crystal  case  theory  remark  result
isolated neutral Ne–Hf diatomic system  lowest electronic state found, head-on collision, by centre-of-mass energy  scalar-relativistic LDA  not checked against measurements  minimum interatomic separation R_min in a collision at 1000 eV 0.506 angstrom; minimum interatomic separation R_min in a collision at 3000 eV 0.3472 angstrom
isolated neutral S–Se diatomic system  lowest electronic state found, head-on collision, by centre-of-mass energy  scalar-relativistic CCSD(T)  not checked against measurements  minimum interatomic separation R_min in a collision at 1000 eV 0.515 angstrom